* NbSiP (space group P4/nmm): r2SCAN, for the best-conducting or the mean polarisation lowest plasmon energy for the most conductive or the average polarisation 20.71 eV
* CsRu<sub>2</sub>Sb<sub>2</sub> (space group I4/mmm, tetragonal): r2SCAN, for the best-conducting or the mean polarisation (remark: above a zero of ε1 at 1.15 eV that is too damped to count) lowest plasmon energy for the most conductive or the average polarisation 19.09 eV
* ScNiGe (space group Pnma, orthorhombic): r2SCAN, for the best-conducting or the mean polarisation lowest plasmon energy for the most conductive or the average polarisation 16.87 eV
* Li<sub>2</sub>CaSi<sub>3</sub> (space group P2/c, monoclinic): r2SCAN, for the best-conducting or the mean polarisation lowest plasmon energy for the most conductive or the average polarisation 14.57 eV
* YBi<sub>2</sub>Te (space group P4/nmm, tetragonal): r2SCAN+rVV10, for the best-conducting or the mean polarisation lowest plasmon energy for the most conductive or the average polarisation 15.63 eV
* Na<sub>2</sub>SbBr<sub>4</sub> (space group I4/mmm, tetragonal): r2SCAN+rVV10, for the best-conducting or the mean polarisation lowest plasmon energy for the most conductive or the average polarisation 2.52 eV
* HfVSb (space group I4/mmm, tetragonal), wavelength: 480, thickness: 10: r2SCAN, for the best-conducting or the mean polarisation lowest plasmon energy for the most conductive or the average polarisation 18.54 eV
* MgAgZn (space group Imma, orthorhombic), wavelength: 350, thickness: 10: PBEsol, for the best-conducting or the mean polarisation lowest plasmon energy for the most conductive or the average polarisation 9.93 eV
* ScRhSb (space group Pnma): r2SCAN, for the best-conducting or the mean polarisation lowest plasmon energy for the most conductive or the average polarisation 17.53 eV
* Hf<sub>2</sub>NiBeSi<sub>2</sub> (space group P-6m2, hexagonal): r2SCAN, for the best-conducting or the mean polarisation lowest plasmon energy for the most conductive or the average polarisation 18.68 eV
* LiBa<sub>2</sub>AgTe<sub>4</sub> (space group P-4m2, tetragonal): r2SCAN, for the best-conducting or the mean polarisation lowest plasmon energy for the most conductive or the average polarisation 1.94 eV
* BaPdP (space group P-6m2, hexagonal), wavelength: 633, thickness: 10: r2SCAN, for the best-conducting or the mean polarisation lowest plasmon energy for the most conductive or the average polarisation 3.05 eV, ħω at interband Im ε = 1 (best-conducting or mean polarization) 0.56 eV
* BaHf<sub>3</sub>S<sub>6</sub> (space group C2/m, monoclinic), wavelength: 633, thickness: 10: PBEsol, for the best-conducting or the mean polarisation lowest plasmon energy for the most conductive or the average polarisation 1.52 eV
* MgPt4In4 (space group R-3m): r2SCAN, for the best-conducting or the mean polarisation lowest plasmon energy for the most conductive or the average polarisation 11.98 eV
* CaYAu<sub>2</sub> (space group Fm-3m, cubic): r2SCAN, for the best-conducting or the mean polarisation (remark: above a zero of ε1 at 2.35 eV that is too damped to count) lowest plasmon energy for the most conductive or the average polarisation 11.21 eV
* Zn<sub>2</sub>F<sub>5</sub> (space group Cmmm, orthorhombic), wavelength: 633, thickness: 10: PBEsol, for the best-conducting or the mean polarisation lowest plasmon energy for the most conductive or the average polarisation 2.89 eV